DFT results

Within PBEsol on rescaled r2SCAN geometries, an additional F atom in a-W64B20N16 (no ZPVE, mean of per-cell values) (remark: not checked against measurements; a site's energy may be too low, if the glass itself settled; a most stable site has a host atom moved to another place, and a lower one may have been missed; one hop may have a higher saddle; a cell of the glass isn't fully settled; the settled glass's own saddles weren't calculated, which makes the barrier unsure; an unconverged hop may be higher; leaves out a cell with no converged saddle; for H in metallic glasses such barriers are mostly above the measured ones; a learned potential made the glass) is found to have a diffusion barrier of 3.29 eV.

Within PBEsol on rescaled r2SCAN geometries, an additional Cl atom in a-Ta50Si20N30 (in one cell, at the highest saddle of the easiest endless path, with nearby atoms Si 2.26, Ta 2.39, Ta 2.45, Si 2.46, Ta 2.47, Ta 2.65 Å away, without zero-point energy) (remark: not checked against measurements; a site's energy may be too low, if the glass itself settled; a most stable site has a host atom moved to another place, and a lower one may have been missed; a lower path may have been missed; for H in metallic glasses such barriers are mostly above the measured ones; a learned potential made the glass) is found to have a diffusion barrier of 4.62 eV.

Within RPBE on rescaled r2SCAN geometries, an additional He atom in a-Ta36Si14N50 (in one cell, at the highest saddle of the easiest endless path, with nearby atoms Si 1.85, N 1.93, N 2.03, Si 2.11, Ta 2.63, Ta 2.69 Å away, without zero-point energy) (remark: not checked against measurements; the glass itself settled at a site, which makes this unsure; a most stable site has a host atom moved to another place, and a lower one may have been missed; for H in metallic glasses such barriers are mostly above the measured ones; a learned potential made the glass) is found to have a diffusion barrier of 1.78 eV.

Within RPBE on rescaled r2SCAN geometries, an additional Br atom in a-Ta36Si14N50 (in one cell, at the highest saddle of the easiest endless path, with nearby atoms Si 2.23, Si 2.27, Ta 2.72, Ta 2.88, Ta 3.35, Ta 3.38, Ta 3.40 Å away, without zero-point energy) (remark: not checked against measurements; a most stable site has a host atom moved to another place, and a lower one may have been missed; one hop may have a higher saddle; an unconverged hop may be higher; for H in metallic glasses such barriers are mostly above the measured ones; a learned potential made the glass) is found to have a diffusion barrier of 4.22 eV.

Within r2SCAN, an extra B atom in amorphous Al60Ti40 (in one cell, at the highest saddle of the easiest endless path, with nearby atoms Al 2.13, Al 2.18, Ti 2.23, Ti 2.46, Ti 2.55, Ti 2.58 Å away, without zero-point energy) (remark: not checked against measurements; a site's energy may be too low, if the glass itself settled; a most stable site has a host atom moved to another place, and a lower one may have been missed; a learned potential made the glass) is found to have a diffusion barrier of 2.14 eV.

an extra F atom in amorphous W2C (in one cell, at the highest saddle of the easiest endless path, with nearby atoms W 1.98, W 2.07, W 2.11 Å away, without zero-point energy) was studied in PBEsol on rescaled r2SCAN geometries (remark: not checked against measurements; the glass itself settled at a site, which makes this unsure; a most stable site has a host atom moved to another place, and a lower one may have been missed; the search's rougher settings may have chosen the wrong site or path; the chain of hops may not join up in DFT; for H in metallic glasses such barriers are mostly above the measured ones; a learned potential made the glass), where its diffusion barrier equals 3.19 eV.

Within r2SCAN, an additional Cl atom in a-Ta50N32O18 (no ZPVE, mean of per-cell values) (remark: not checked against measurements; a cell of the glass isn't fully settled; the settled glass's own saddles weren't calculated, which makes the barrier unsure; a most stable site has a host atom moved to another place, and a lower one may have been missed; an unconverged hop may be higher; leaves out a cell with no converged saddle; for H in metallic glasses such barriers are mostly above the measured ones; a learned potential made the glass) is found to have a diffusion barrier of 5.10 eV.

an additional C atom in a-TaN (no ZPVE, mean of per-cell values) was studied in r2SCAN (remark: not checked against measurements; a most stable site has a host atom moved to another place, and a lower one may have been missed; an unconverged hop may be higher; leaves out a cell with no converged saddle; for H in metallic glasses such barriers are mostly above the measured ones; a learned potential made the glass), where its diffusion barrier equals 4.28 eV.

an additional O atom in a-Ti42Si8N50 (single supercell, highest saddle of the minimax percolating path, d(Si) = 1.72 Å, d(Ti) = 2.15, 2.19, 2.71 Å, ZPE-uncorrected) was studied in PBEsol on rescaled r2SCAN geometries (remark: not checked against measurements; the glass itself settled at a site, which makes this unsure; a saddle's energy may be too low, if the glass itself settled; a most stable site has a host atom moved to another place, and a lower one may have been missed; for H in metallic glasses such barriers are mostly above the measured ones; a learned potential made the glass), where its diffusion barrier equals 3.22 eV.

an additional C atom in a-Ti42C17N41 (no ZPVE, mean of per-cell values) was studied in PBEsol on rescaled r2SCAN geometries (remark: not checked against measurements; the glass itself settled at a site, which makes this unsure; a most stable site has a host atom moved to another place, and a lower one may have been missed; an unconverged hop may be higher; the glass itself settled at a saddle, which makes this unsure; one hop may have a higher saddle; exchange with the host's own atoms wasn't searched, and may be easier; for H in metallic glasses such barriers are mostly above the measured ones; a learned potential made the glass), where its diffusion barrier equals 2.90 eV.

Within r2SCAN, an additional B atom in a-WSi2 (in one cell, at the highest saddle of the easiest endless path, with nearby atoms Si 2.07, Si 2.10, Si 2.11, Si 2.16, W 2.18 Å away, without zero-point energy) (remark: not checked against measurements; a site's energy may be too low, if the glass itself settled; for H in metallic glasses such barriers are mostly above the measured ones; a learned potential made the glass) is found to have a diffusion barrier of 1.95 eV.

an extra C atom in amorphous Ti35Al15N50 (mean over cells, without zero-point energy) was studied in r2SCAN (remark: not checked against measurements; the glass itself settled at a saddle, which makes this unsure; a most stable site has a host atom moved to another place, and a lower one may have been missed; a site's energy may be too low, if the glass itself settled; an unconverged hop may be higher; the glass itself settled at a site, which makes this unsure; for H in metallic glasses such barriers are mostly above the measured ones; a learned potential made the glass), where its diffusion barrier equals 3.51 eV.

Within RPBE on rescaled r2SCAN geometries, an additional O atom in a-Ru70Ta30 (single cell, highest saddle of the easiest percolating path, neighbours Ta 1.96, Ta 1.97, Ru 2.12 Å, no ZPE) (remark: not checked against measurements; the glass itself settled at a site, which makes this unsure; a most stable site has a host atom moved to another place, and a lower one may have been missed; for H in metallic glasses such barriers are mostly above the measured ones; a learned potential made the glass) is found to have a diffusion barrier of 1.66 eV.